{"formula": "low-density amorphous InGaZnO4 (5.53 g/cm³)", "case": "O atom (neighbours Zn at 1.98 Å (which has 4 O), Zn at 2.02 Å (4 O), In at 2.17 Å (5 O), In at 2.18 Å (6 O); 2.42 Å from the defect) at interstitial H (charge 0; as H on metal; nearest metals Zn at 1.8 Å, Zn at 1.8 Å, Zn at 3.4 Å, Zn at 3.4 Å and Ga at 3.5 Å)", "xc": "LAK on r2SCAN geometries", "remark": "a learned potential made the glass; this form is never the stable one in HSE06", "atomic s spin population ρs in the PAW sphere [electrons]": 0.005, "p-electron spin moment of the atom within its PAW sphere [electrons]": 0.078}
{"formula": "amorphous Ga-Zn oxide (Ga:Zn = 1:1)", "case": "O atom (neighbours Ga at 1.85 Å (which has 4 O), Ga at 1.87 Å (3 O), Ga at 2.00 Å (5 O); 2.74 Å from the defect) at an O vacancy (charge +1; the missing O was bonded to 3 Ga; nearest metals Ga at 1.6 Å, Ga at 1.9 Å, Ga at 2.7 Å, Zn at 3.2 Å and Zn at 3.2 Å)", "xc": "DFT-r2SCAN", "remark": "a learned potential made the glass; this form is never the stable one in HSE06", "atomic s spin population ρs in the PAW sphere [electrons]": 0.006, "p-electron spin moment of the atom within its PAW sphere [electrons]": 0.083}